the reaction PF* → F* + P* on Ir(111) by rev-vdW-DF2 (remark: this method missed its lab check) -> forward barrier E_a,fwd, referenced to the adsorbed reactant 0.99 eV